We ran r2SCAN with a full core hole on an O atom (neighbours Zn at 1.85 Å (which has 4 O), Zn at 1.92 Å (4 O), In at 2.08 Å (6 O)) in amorphous InGaZnO4 quenched at 270 K/ps (defect-free, quenched sample 2, 1 eV broadening, energy scale calibrated to ZnO's measured peak) (remark: not checked against measurements; a learned potential made the glass) and found that its O K-edge σ_abs at peak 1 of 4 is 0.92 Mb, its maximum cross-section σ_max of O K-edge absorption peak 2 of 4 is 0.75 Mb, its absolute height of the 3rd of 4 oxygen K-edge absorption peaks is 0.48 Mb and its O K-edge NEXAFS peak height (absolute cross section, 4th of 4 peaks) is 0.51 Mb.